Computed values

* Ag2GaInSe4 (P222_1), 2:2 superlattice: r2SCAN density 5.617 g/cm³, mean nearest-neighbour distance 2.527 Å, a-axis length 6.097 Å, b lattice parameter 11.47 Å, c-axis lattice parameter 6.056 Å, average bond length from In to its 4 closest atoms 2.602 Å
* Al2AsPS4Se4 (P2), 1 + 1 superlattice: PET-MAD-S 1.6+D3(BJ) (machine-learned potential) bulk modulus B0 19 GPa
* AsSbSe2Te, sheet, two monolayers in the same orientation, selenium above selenium: SevenNet-0+D3(BJ) (machine-learned potential) bilayer binding energy 0.247 J/m2
* Mn3PbSnV3 (P-6m2), 1:1 superlattice: PBEsol density 9.249 g/cm³, mean nearest-neighbour distance 2.522 Å, a-axis length 5.595 Å, c-axis lattice parameter 4.263 Å, average bond length from Sn to its 12 closest atoms 2.803 Å, average bond length from Pb to its 12 closest atoms 2.810 Å
* MgO2Zn (P3m1), 4:4 superlattice: PBE hole effective mass (harmonic mean over directions) 0.887 m_e
* InGaSSe, sheet, two layers, turned 180°, Se over a hollow: r²SCAN+D3(BJ) calculated band-gap energy 1.5 eV
* CdSSeZn (P-4m2), 4:4 superlattice: Stillinger-Weber (force field) mean atomic volume 24 Å^3/atom
* InGaNAs (Pc), 2 + 2 superlattice: PBEsol density 6.039 g/cm³, mean nearest-neighbour distance 2.142 Å, a-axis length 6.264 Å, b lattice parameter 7.493 Å, c-axis lattice parameter 6.408 Å, lattice parameter β (conventional cell) 90.15 degrees
* CdMgTe2 (P-4m2): rSCAN hole effective mass (harmonic mean over directions) 0.332 m_e
* GaSe, sheet, bilayer, one layer rotated by 180°, Se at the hollow site: revPBE+D3(BJ) calculated band-gap energy 1.5 eV
* CoRhRuTa (Pmmm): rSCAN average DOS within approximately ±0.4 eV of the Fermi level 0.803 states/eV per atom
* NbSb4Ta (P2/c), 2:2 superlattice: PBEsol density 9.504 g/cm³, mean nearest-neighbour distance 2.838 Å, a-axis length 8.297 Å, b lattice parameter 7.256 Å, c-axis lattice parameter 10.23 Å, lattice parameter β (conventional cell) 120.3 degrees
* Cu2GaO4Sc (P-3m1), 1:1 superlattice: optB88-vdW (remark: doubtful: it includes the strain energy of another functional's geometry) formation energy -2.1 eV per atom
* PtSe4Sn (C2/m): r2SCAN (remark: doubtful: it includes the strain energy of another functional's geometry) formation energy -0.4 eV per atom
* MoS2Se2W (P-6m2), 4:4 superlattice: PET-OMat-S+D3(BJ) (machine-learned potential) bulk modulus B0 58 GPa
* HfSSe, sheet, two layers, parallel, S over Hf: PBE0@PBE (remark: doubtful) electron affinity (EA) 4.5 eV
* WMoP2SbAs (Pm), 2 + 2 superlattice: r2SCAN average DOS within approximately ±0.4 eV of the Fermi level 0.328 states/eV per atom
* InSScTe2, sheet, double layer, 180° relative rotation, S over a deeper Te site: LDA (VWN) calculated minimum direct band gap 1.026 eV
* NiPtZn2 (Pmmm): MACE-MPA-0 (machine-learned potential) Voigt–Reuss–Hill shear modulus 58.33 GPa, Young's modulus E in the Hill approximation 155.1 GPa, highest Γ-point phonon frequency of the simulation cell 202.4 cm^-1
* CsKP2Sn2 (P3m1), 2:2 superlattice: LDA (remark: doubtful: it includes the strain energy of another functional's geometry) formation energy -0.4 eV per atom
* Mg2SSe (P4/nmm), 4:4 superlattice: r2SCAN density 3.492 g/cm³, mean nearest-neighbour distance 2.603 Å, a-axis length 3.775 Å, c-axis lattice parameter 21.31 Å, average bond length from Se to its 6 closest atoms 2.700 Å, average bond length from S to its 6 closest atoms 2.636 Å
* MoTe2, sheet, bilayer, one layer rotated by 180°, Te at the hollow site: LDA ionization potential 5.2 eV
* C6Nb5Ta (P-62m): rSCAN (remark: doubtful: it includes the strain energy of another functional's geometry) formation energy -0.6 eV per atom
* MoTaTi (Imma): PBEsol average DOS within approximately ±0.4 eV of the Fermi level 0.784 states/eV per atom